Calculated properties

formula  space group  system  theory  remark  result  experiment
Ga<sub>2</sub>GeO<sub>4</sub>  No. 40  at 300 K  DFT (r2SCAN)  -  frequency at 50% cumulative lattice thermal conductivity 49 1/cm; frequency at 90% cumulative lattice thermal conductivity 118 1/cm  -
Cs<sub>3</sub>Mg<sub>2</sub>Cl<sub>7</sub>  No. 139  electron transport  r2SCAN with spin–orbit coupling  -  S at carrier concentration 1e+18 cm⁻³ and T = 900 K -538 uV/K; S at carrier concentration 1e+19 cm⁻³ and T = 900 K -341 uV/K; S at carrier concentration 1e+20 cm⁻³ and T = 900 K -156 uV/K  -
η2-CuAl  No. 12  -  DFT (r2SCAN)  -  average linear TEC at T = 100 K 7.2 10⁻⁶/K; average linear TEC at T = 200 K 11.6 10⁻⁶/K; average linear TEC at T = 300 K 13.0 10⁻⁶/K; average linear TEC at T = 400 K 13.5 10⁻⁶/K; average linear TEC at T = 500 K 13.8 10⁻⁶/K; average linear TEC at T = 700 K 14.1 10⁻⁶/K  linear thermal expansion coefficient 11.9 10⁻⁶/K
SrLaON  No. 160  -  DFT (r2SCAN)  signs depend on the cell's orientation  e<sub>15</sub> -1.85 C/m²; e<sub>22</sub> 1.21 C/m²; e<sub>31</sub> -0.39 C/m²; e<sub>33</sub> -0.46 C/m²  -
Ti2FePtSb2  I-42d  holes  HSE06 with spin–orbit coupling  -  S at carrier concentration 1e+18 cm⁻³ and T = 900 K 820 uV/K; S at carrier concentration 1e+19 cm⁻³ and T = 900 K 627 uV/K; S at carrier concentration 1e+20 cm⁻³ and T = 900 K 430 uV/K; S at carrier concentration 1e+21 cm⁻³ and T = 900 K 238 uV/K  -
Ba<sub>5</sub>PtSe<sub>4</sub>  No. 139  at 300 K  r2SCAN+rVV10  -  size of cubic forces relative to harmonic forces in per cent for classical thermal motion 20; percent of heat-carrying phonon scattering due to four-phonon processes 17; coherence contribution to lattice thermal conductivity in percent 3  -
Ru<sub>2</sub>SbAs<sub>3</sub>  No. 6  -  r2SCAN with spin–orbit coupling  The undoped crystal's own electrons and holes change the coefficient by 10 μV/K or more up to 10¹⁹ per cm³ at 600 K and up to 10²⁰ at 900 K, and the second set's often at heavier doping and lower temperature too. Those values hang on the gap, and on giving electrons and holes the same relaxation time. r2SCAN usually makes a gap too narrow. HSE06 gives these bands a gap of 0.64 eV  intrinsic carrier concentration n<sub>i</sub> at T = 300 K 7.3e+16 cm^-3; intrinsic carrier concentration n<sub>i</sub> at T = 600 K 5.9e+18 cm^-3; intrinsic carrier concentration n<sub>i</sub> at T = 900 K 3.7e+19 cm^-3  -
La<sub>2</sub>NiSnO<sub>6</sub>  No. 14  -  r2SCAN+U  -  single-axis rms displacement u<sub>rms</sub> (La, 298 K) 0.073 Å; single-axis rms displacement u<sub>rms</sub> (Ni, 298 K) 0.066 Å; single-axis rms displacement u<sub>rms</sub> (Sn, 298 K) 0.058 Å; single-axis rms displacement u<sub>rms</sub> (O, 298 K) 0.085 Å  -